We ran r2SCAN+rVV10 on wurtzite GaN with La on 16.7% of the cation sites ((0001) film at +2% biaxial strain, one quasi-random Ga40La8N48 cell) and found that its average Z*_Born(Ga) for directions perpendicular to c is 2.72 e, its mean Born dynamical charge of Ga along [0001] or [001] (c axis) is 2.78 e, its average Z*_Born(La) for directions perpendicular to c is 3.82 e, its mean Born dynamical charge of La along [0001] or [001] (c axis) is 4.08 e, its average Z*_Born(N) for directions perpendicular to c is -2.91 e and its mean Born dynamical charge of N along [0001] or [001] (c axis) is -3.00 e.

When wurtzite-type GaN with boron substituted on 16.7% of the cation sites (cell and ions relaxed to zero stress, single Ga₄₀B₈N₄₈ SQS cell) is calculated with r2SCAN+rVV10, the average Z*_Born(Ga) for directions perpendicular to c is 2.61 e, the mean Born dynamical charge of Ga along [0001] or [001] (c axis) is 2.77 e, the average Z*_Born(B) for directions perpendicular to c is 2.40 e, the mean Born dynamical charge of B along [0001] or [001] (c axis) is 2.42 e, the average Z*_Born(N) for directions perpendicular to c is -2.58 e and the mean Born dynamical charge of N along [0001] or [001] (c axis) is -2.71 e.

When wurtzite-type Ga₀.₇₅Sc₀.₂₅N with yttrium substituted on 2.08% of the cation sites (cell and ions relaxed to zero stress, single Ga₃₅Sc₁₂YN₄₈ SQS cell) is calculated with r2SCAN+rVV10, the average Z*_Born(Ga) for directions perpendicular to c is 2.70 e, the mean Born dynamical charge of Ga along [0001] or [001] (c axis) is 2.79 e, the average Z*_Born(Sc) for directions perpendicular to c is 3.02 e, the mean Born dynamical charge of Sc along [0001] or [001] (c axis) is 3.31 e, the average Z*_Born(Y) for directions perpendicular to c is 3.25 e and the mean Born dynamical charge of Y along [0001] or [001] (c axis) is 3.46 e.

We ran r2SCAN+rVV10 on wurtzite GaN ((0001) film at +2% biaxial strain) and found that its average Z*_Born(Ga) for directions perpendicular to c is 2.66 e, its mean Born dynamical charge of Ga along [0001] or [001] (c axis) is 2.78 e, its average Z*_Born(N) for directions perpendicular to c is -2.66 e and its mean Born dynamical charge of N along [0001] or [001] (c axis) is -2.78 e.

We ran r2SCAN+rVV10 on wurtzite-type GaN with scandium substituted on 20.8% of the cation sites (cell and ions relaxed to zero stress, single Ga₃₈Sc₁₀N₄₈ SQS cell) and found that its average Z*_Born(Ga) for directions perpendicular to c is 2.68 e, its mean Born dynamical charge of Ga along [0001] or [001] (c axis) is 2.78 e, its average Z*_Born(Sc) for directions perpendicular to c is 3.02 e, its mean Born dynamical charge of Sc along [0001] or [001] (c axis) is 3.29 e, its average Z*_Born(N) for directions perpendicular to c is -2.75 e and its mean Born dynamical charge of N along [0001] or [001] (c axis) is -2.89 e.

When wurtzite-type GaN with lanthanum substituted on 4.17% of the cation sites (cell and ions relaxed to zero stress, single Ga₄₆La₂N₄₈ SQS cell) is calculated with r2SCAN+rVV10, the average Z*_Born(Ga) for directions perpendicular to c is 2.65 e, the mean Born dynamical charge of Ga along [0001] or [001] (c axis) is 2.78 e, the average Z*_Born(La) for directions perpendicular to c is 3.89 e, the mean Born dynamical charge of La along [0001] or [001] (c axis) is 4.11 e, the average Z*_Born(N) for directions perpendicular to c is -2.70 e and the mean Born dynamical charge of N along [0001] or [001] (c axis) is -2.83 e.

We ran r2SCAN+rVV10 on P21/c-phase Hf₀.₅Zr₀.₅O₂ with 6.25% of cation sites Ga, 6.25% of cation sites Sc and 3.12% of O sites vacant to compensate charge (cell and ions relaxed to zero stress, single Hf₁₄Zr₁₄Ga₂Sc₂O₆₂ SQS cell) and found that its ⟨Z*⟩ of Ga is 3.53 e, its ⟨Z*⟩ of Hf is 5.13 e, its ⟨Z*⟩ of Zr is 5.19 e, its ⟨Z*⟩ of Sc is 3.96 e and its ⟨Z*⟩ of O is -2.57 e.

We ran r2SCAN+rVV10 on wurtzite-type GaN with dysprosium substituted on 16.7% of the cation sites (cell and ions relaxed to zero stress, single Ga₄₀Dy₈N₄₈ SQS cell) and found that its average Z*_Born(Ga) for directions perpendicular to c is 2.68 e, its mean Born dynamical charge of Ga along [0001] or [001] (c axis) is 2.78 e, its average Z*_Born(Dy) for directions perpendicular to c is 3.11 e, its mean Born dynamical charge of Dy along [0001] or [001] (c axis) is 3.42 e, its average Z*_Born(N) for directions perpendicular to c is -2.75 e and its mean Born dynamical charge of N along [0001] or [001] (c axis) is -2.89 e.

When wurtzite-type Ga₀.₇₅Sc₀.₂₅N with lanthanum substituted on 2.08% of the cation sites (cell and ions relaxed to zero stress, single Ga₃₅Sc₁₂LaN₄₈ SQS cell) is calculated with r2SCAN+rVV10, the average Z*_Born(Ga) for directions perpendicular to c is 2.70 e, the mean Born dynamical charge of Ga along [0001] or [001] (c axis) is 2.79 e, the average Z*_Born(Sc) for directions perpendicular to c is 3.04 e, the mean Born dynamical charge of Sc along [0001] or [001] (c axis) is 3.31 e, the average Z*_Born(La) for directions perpendicular to c is 3.84 e and the mean Born dynamical charge of La along [0001] or [001] (c axis) is 4.17 e.

When GaN (wurtzite), Mg content 4.17% and Hf content 4.17% of cation sites (cell and ions relaxed to zero stress, single Ga₄₄Mg₂Hf₂N₄₈ SQS cell) is calculated with r2SCAN+rVV10, the average Z*_Born(Ga) for directions perpendicular to c is 2.65 e, the mean Born dynamical charge of Ga along [0001] or [001] (c axis) is 2.78 e, the average Z*_Born(Mg) for directions perpendicular to c is 1.87 e, the mean Born dynamical charge of Mg along [0001] or [001] (c axis) is 1.98 e, the average Z*_Born(Hf) for directions perpendicular to c is 3.38 e and the mean Born dynamical charge of Hf along [0001] or [001] (c axis) is 3.90 e.

We ran r2SCAN+rVV10 on wurtzite GaN with Gd on 8.33% of the cation sites ((0001) film at 0% biaxial strain, one quasi-random Ga44Gd4N48 cell) and found that its average Z*_Born(Ga) for directions perpendicular to c is 2.66 e, its mean Born dynamical charge of Ga along [0001] or [001] (c axis) is 2.78 e, its average Z*_Born(Gd) for directions perpendicular to c is 3.18 e, its mean Born dynamical charge of Gd along [0001] or [001] (c axis) is 3.47 e, its average Z*_Born(N) for directions perpendicular to c is -2.71 e and its mean Born dynamical charge of N along [0001] or [001] (c axis) is -2.84 e.

We ran r2SCAN+rVV10 on monoclinic (P21/c) ZrO2 with Ga on 6.25% of the cation sites and compensating vacancies on 1.56% of the O sites (clamped to the polar phase's (001) plane at -3% biaxial strain, in its own lowest orientation, one quasi-random Zr30Ga2O63 cell) and found that its ⟨Z*⟩ of Ga is 3.51 e, its ⟨Z*⟩ of Zr is 5.28 e and its ⟨Z*⟩ of O is -2.63 e.

When wurtzite GaN with Ca on 16.7% of the cation sites and Hf on 16.7% of the cation sites ((0001) film at 0% biaxial strain, one quasi-random Ga32Ca8Hf8N48 cell) is calculated with r2SCAN+rVV10, the average Z*_Born(Ga) for directions perpendicular to c is 2.72 e, the mean Born dynamical charge of Ga along [0001] or [001] (c axis) is 2.80 e, the average Z*_Born(Ca) for directions perpendicular to c is 2.19 e, the mean Born dynamical charge of Ca along [0001] or [001] (c axis) is 2.30 e, the average Z*_Born(Hf) for directions perpendicular to c is 3.48 e and the mean Born dynamical charge of Hf along [0001] or [001] (c axis) is 3.84 e.

We ran r2SCAN+rVV10 on wurtzite-type GaN with scandium substituted on 50% of the cation sites (cell and ions relaxed to zero stress, single Ga₂₄Sc₂₄N₄₈ SQS cell) and found that its average Z*_Born(Ga) for directions perpendicular to c is 2.77 e, its mean Born dynamical charge of Ga along [0001] or [001] (c axis) is 2.86 e, its average Z*_Born(Sc) for directions perpendicular to c is 3.06 e, its mean Born dynamical charge of Sc along [0001] or [001] (c axis) is 3.33 e, its average Z*_Born(N) for directions perpendicular to c is -2.91 e and its mean Born dynamical charge of N along [0001] or [001] (c axis) is -3.09 e.

We ran r2SCAN+rVV10 on wurtzite Ga0.75Sc0.25N with La on 4.17% of the cation sites (stress-free, one quasi-random Ga34Sc12La2N48 cell) and found that its average Z*_Born(Ga) for directions perpendicular to c is 2.70 e, its mean Born dynamical charge of Ga along [0001] or [001] (c axis) is 2.78 e, its average Z*_Born(Sc) for directions perpendicular to c is 3.07 e, its mean Born dynamical charge of Sc along [0001] or [001] (c axis) is 3.34 e, its average Z*_Born(La) for directions perpendicular to c is 3.89 e and its mean Born dynamical charge of La along [0001] or [001] (c axis) is 4.08 e.

When wurtzite-type GaN with dysprosium substituted on 33.3% of the cation sites (cell and ions relaxed to zero stress, single Ga₃₂Dy₁₆N₄₈ SQS cell) is calculated with r2SCAN+rVV10, the average Z*_Born(Ga) for directions perpendicular to c is 2.73 e, the mean Born dynamical charge of Ga along [0001] or [001] (c axis) is 2.80 e, the average Z*_Born(Dy) for directions perpendicular to c is 3.10 e, the mean Born dynamical charge of Dy along [0001] or [001] (c axis) is 3.39 e, the average Z*_Born(N) for directions perpendicular to c is -2.85 e and the mean Born dynamical charge of N along [0001] or [001] (c axis) is -2.99 e.

We ran r2SCAN+rVV10 on GaN (wurtzite), Ca content 16.7% and Si content 16.7% of cation sites (cell and ions relaxed to zero stress, single Ga₃₂Ca₈Si₈N₄₈ SQS cell) and found that its average Z*_Born(Ga) for directions perpendicular to c is 2.68 e, its mean Born dynamical charge of Ga along [0001] or [001] (c axis) is 2.77 e, its average Z*_Born(Ca) for directions perpendicular to c is 2.21 e, its mean Born dynamical charge of Ca along [0001] or [001] (c axis) is 2.28 e, its average Z*_Born(Si) for directions perpendicular to c is 3.17 e and its mean Born dynamical charge of Si along [0001] or [001] (c axis) is 3.23 e.

We ran r2SCAN+rVV10 on GaN (wurtzite), Ca content 25% and Zr content 25% of cation sites (cell and ions relaxed to zero stress, single Ga₂₄Ca₁₂Zr₁₂N₄₈ SQS cell) and found that its average Z*_Born(Ga) for directions perpendicular to c is 2.78 e, its mean Born dynamical charge of Ga along [0001] or [001] (c axis) is 2.85 e, its average Z*_Born(Ca) for directions perpendicular to c is 2.20 e, its mean Born dynamical charge of Ca along [0001] or [001] (c axis) is 2.30 e, its average Z*_Born(Zr) for directions perpendicular to c is 3.77 e and its mean Born dynamical charge of Zr along [0001] or [001] (c axis) is 4.05 e.

When wurtzite GaN with Zn on 16.7% of the cation sites and Hf on 16.7% of the cation sites ((0001) film at -2% biaxial strain, one quasi-random Ga32Zn8Hf8N48 cell) is calculated with r2SCAN+rVV10, the average Z*_Born(Ga) for directions perpendicular to c is 2.69 e, the mean Born dynamical charge of Ga along [0001] or [001] (c axis) is 2.82 e, the average Z*_Born(Zn) for directions perpendicular to c is 1.86 e, the mean Born dynamical charge of Zn along [0001] or [001] (c axis) is 2.03 e, the average Z*_Born(Hf) for directions perpendicular to c is 3.63 e and the mean Born dynamical charge of Hf along [0001] or [001] (c axis) is 3.90 e.

When monoclinic (P21/c) HfO2 with Ga on 18.8% of the cation sites and compensating vacancies on 4.69% of the O sites (stress-free, one quasi-random Hf26Ga6O61 cell) is calculated with r2SCAN+rVV10, the ⟨Z*⟩ of Ga is 3.38 e, the ⟨Z*⟩ of Hf is 5.02 e and the ⟨Z*⟩ of O is -2.47 e.

We ran r2SCAN+rVV10 on GaN (wurtzite), Mg content 16.7% and Zr content 16.7% of cation sites (film orientation (0001), 0% biaxial strain, Ga₃₂Mg₈Zr₈N₄₈ simulation cell, one quasi-random structure) and found that its average Z*_Born(Ga) for directions perpendicular to c is 2.70 e, its mean Born dynamical charge of Ga along [0001] or [001] (c axis) is 2.80 e, its average Z*_Born(Mg) for directions perpendicular to c is 1.88 e, its mean Born dynamical charge of Mg along [0001] or [001] (c axis) is 2.04 e, its average Z*_Born(Zr) for directions perpendicular to c is 3.85 e and its mean Born dynamical charge of Zr along [0001] or [001] (c axis) is 4.26 e.

When GaN (wurtzite), Mg content 12.5% and Ge content 12.5% of cation sites (cell and ions relaxed to zero stress, single Ga₃₆Mg₆Ge₆N₄₈ SQS cell) is calculated with r2SCAN+rVV10, the average Z*_Born(Ga) for directions perpendicular to c is 2.64 e, the mean Born dynamical charge of Ga along [0001] or [001] (c axis) is 2.77 e, the average Z*_Born(Ge) for directions perpendicular to c is 3.10 e, the mean Born dynamical charge of Ge along [0001] or [001] (c axis) is 3.19 e, the average Z*_Born(Mg) for directions perpendicular to c is 1.85 e and the mean Born dynamical charge of Mg along [0001] or [001] (c axis) is 2.00 e.

We ran r2SCAN+rVV10 on wurtzite-type GaN with iron substituted on 25% of the cation sites (cell and ions relaxed to zero stress, single Ga₃₆Fe₁₂N₄₈ SQS cell) (remark: the gap is narrow, which makes responses unsure; an electronic state is unsure) and found that its average Z*_Born(Ga) for directions perpendicular to c is 2.73 e, its mean Born dynamical charge of Ga along [0001] or [001] (c axis) is 2.86 e, its average Z*_Born(Fe) for directions perpendicular to c is 2.45 e, its mean Born dynamical charge of Fe along [0001] or [001] (c axis) is 2.72 e, its average Z*_Born(N) for directions perpendicular to c is -2.66 e and its mean Born dynamical charge of N along [0001] or [001] (c axis) is -2.82 e.

We ran r2SCAN+rVV10 on wurtzite-type GaN containing Ge at 18.8% of cation sites and charge-balancing cation vacancies at 6.25% of cation sites (cell and ions relaxed to zero stress, single Ga₃₆Ge₉N₄₈ SQS cell) and found that its average Z*_Born(Ga) for directions perpendicular to c is 2.66 e, its mean Born dynamical charge of Ga along [0001] or [001] (c axis) is 2.80 e, its average Z*_Born(Ge) for directions perpendicular to c is 3.14 e, its mean Born dynamical charge of Ge along [0001] or [001] (c axis) is 3.22 e, its average Z*_Born(N) for directions perpendicular to c is -2.58 e and its mean Born dynamical charge of N along [0001] or [001] (c axis) is -2.70 e.

We ran r2SCAN+rVV10 on w-GaN:(Be,O) with Be substituting 8.33% of cations and O substituting 8.33% of anions (cell and ions relaxed to zero stress, single Ga₄₄Be₄N₄₄O₄ SQS cell) and found that its average Z*_Born(Ga) for directions perpendicular to c is 2.63 e, its mean Born dynamical charge of Ga along [0001] or [001] (c axis) is 2.76 e, its average Z*_Born(Be) for directions perpendicular to c is 1.88 e, its mean Born dynamical charge of Be along [0001] or [001] (c axis) is 2.00 e, its average Z*_Born(N) for directions perpendicular to c is -2.57 e and its mean Born dynamical charge of N along [0001] or [001] (c axis) is -2.70 e.

When the polar Pca2₁ phase of Hf₀.₅Zr₀.₅O₂ with 12.5 cat.% Ga and compensating vacancies on 3.12% of O sites (cell and ions relaxed to zero stress, single Hf₁₄Zr₁₄Ga₄O₆₂ SQS cell) is calculated with r2SCAN+rVV10, the ⟨Z*⟩ of Ga is 3.44 e, the ⟨Z*⟩ of Hf is 5.16 e, the ⟨Z*⟩ of Zr is 5.25 e and the ⟨Z*⟩ of O is -2.57 e.

When GaN (wurtzite), Ca content 16.7% and Hf content 16.7% of cation sites (cell and ions relaxed to zero stress, single Ga₃₂Ca₈Hf₈N₄₈ SQS cell) is calculated with r2SCAN+rVV10, the average Z*_Born(Ga) for directions perpendicular to c is 2.72 e, the mean Born dynamical charge of Ga along [0001] or [001] (c axis) is 2.80 e, the average Z*_Born(Ca) for directions perpendicular to c is 2.19 e, the mean Born dynamical charge of Ca along [0001] or [001] (c axis) is 2.30 e, the average Z*_Born(Hf) for directions perpendicular to c is 3.48 e and the mean Born dynamical charge of Hf along [0001] or [001] (c axis) is 3.84 e.

We ran r2SCAN+rVV10 on gallium and niobium co-doped HfO₂, monoclinic P21/c polymorph, 12.5% and 12.5% of cation sites respectively (cell and ions relaxed to zero stress, single Hf₂₄Ga₄Nb₄O₆₄ SQS cell) and found that its ⟨Z*⟩ of Ga is 3.61 e, its ⟨Z*⟩ of Hf is 5.19 e, its ⟨Z*⟩ of Nb is 6.11 e and its ⟨Z*⟩ of O is -2.55 e.

We ran r2SCAN+rVV10 on GaN (wurtzite), Zn content 8.33% and Si content 8.33% of cation sites (film orientation (0001), -2% biaxial strain, Ga₄₀Zn₄Si₄N₄₈ simulation cell, one quasi-random structure) and found that its average Z*_Born(Ga) for directions perpendicular to c is 2.62 e, its mean Born dynamical charge of Ga along [0001] or [001] (c axis) is 2.78 e, its average Z*_Born(Zn) for directions perpendicular to c is 1.81 e, its mean Born dynamical charge of Zn along [0001] or [001] (c axis) is 2.01 e, its average Z*_Born(Si) for directions perpendicular to c is 3.15 e and its mean Born dynamical charge of Si along [0001] or [001] (c axis) is 3.31 e.

When Ga/F co-substituted polar orthorhombic Hf₀.₅Zr₀.₅O₂, Ga at 6.25% of the cation sublattice and F at 3.12% of the anion sublattice (cell and ions relaxed to zero stress, single Hf₁₅Zr₁₅Ga₂O₆₂F₂ SQS cell) is calculated with r2SCAN+rVV10, the ⟨Z*⟩ of Ga is 3.53 e, the ⟨Z*⟩ of Hf is 5.21 e, the ⟨Z*⟩ of Zr is 5.30 e, the ⟨Z*⟩ of O is -2.60 e and the ⟨Z*⟩ of F is -1.57 e.

We ran r2SCAN+rVV10 on the tetragonal polymorph of Hf₀.₅Zr₀.₅O₂ (P42/nmc) with 9.38% of its cation sites taken by Ga and 9.38% by V (cell and ions relaxed to zero stress, single Hf₁₃Zr₁₃Ga₃V₃O₆₄ SQS cell) (remark: the tetragonal cell is distorted, and is tetragonal only on average) and found that its ⟨Z*⟩ of Ga is 3.33 e, its ⟨Z*⟩ of Hf is 5.28 e, its ⟨Z*⟩ of Zr is 5.40 e, its ⟨Z*⟩ of V is 5.39 e and its ⟨Z*⟩ of O is -2.58 e.

When GaN (wurtzite), Mg content 16.7% and Ge content 16.7% of cation sites (cell and ions relaxed to zero stress, single Ga₃₂Mg₈Ge₈N₄₈ SQS cell) is calculated with r2SCAN+rVV10, the average Z*_Born(Ga) for directions perpendicular to c is 2.64 e, the mean Born dynamical charge of Ga along [0001] or [001] (c axis) is 2.76 e, the average Z*_Born(Mg) for directions perpendicular to c is 1.86 e, the mean Born dynamical charge of Mg along [0001] or [001] (c axis) is 2.00 e, the average Z*_Born(Ge) for directions perpendicular to c is 3.10 e and the mean Born dynamical charge of Ge along [0001] or [001] (c axis) is 3.22 e.